Within LDA, VWO5 in I4mm (6 GPa) is found to have a D(E) averaged from about 0.2 eV below to about 0.2 eV above EF of 0.278 states/eV per atom.
Within BLYP, Au2SrSnO4 in P-3m1 (remark: doubtful) is found to have a D(E) averaged from about 0.2 eV below to about 0.2 eV above EF of 0.685 states/eV per atom.
Within PBE, CoCuSi4 in R-3m is found to have a D(E) averaged from about 0.2 eV below to about 0.2 eV above EF of 0.274 states/eV per atom.
AlV in P-6m2 (+0.75% equibiaxial strain in (0001)) was studied in PBE, where its D(E) averaged from about 0.2 eV below to about 0.2 eV above EF equals 0.702 states/eV per atom, its strain energy equals 1.665 meV per atom and its average in-plane normal stress (+ tensile, − compressive) equals 2.373 GPa.